DFT results

Formula; Case; Method; Remark; log10 of the equilibrium fractional coverage by the intact molecule at 250 °C, ignoring reactions
a-Al2O3 (7.2 OH/nm²); "Mo(CO)6 adsorbed on a full inhibitor layer of benzotriazole (bound by benzotriazole + OH* → C6H4N3* + H2O; 3.6 per nm²), 1.11 nm² surface unit cell, gas-phase pressure of 10 Pa"; transition-state theory on optB88-vdW//r2SCAN+rVV10; "not checked against measurements; one patch of a glass that a learned potential made; the slab has a lower form; with estimated vibrations"; -6.1